compound & system & method & remark & position of the slab's highest filled level on the vacuum scale prior to the reaction step [eV] & lowest unoccupied energy level of the starting slab with respect to vacuum [eV] & Δμz per cell at the TS relative to the surface before reaction (z along the outward normal) [e Å] & Hirshfeld charge on the reacting O atom in the transition state [e] \\
\hline
(101) surface of α-cristobalite SiO₂ with 4.9 Q³ silanols per nm² & reaction Mg-O-H* + Zr(NMe2)4 → Mg-O-Zr(NMe2)3* + HNMe2 (next cycle's ligand exchange; following O-H* + MgCp2 → O-Mg(C5H5)* + CpH and then O-Mg(C5H5)* + H2O → O-Mg(OH)* + CpH; the grafted Mg is bonded to two O and one OH of the surface), periodic cell with a 1.63 nm² cross section & r2SCAN+rVV10 & the starting surface has a lower form & -7.20 & -1.58 & 0.60 & -0.37 \\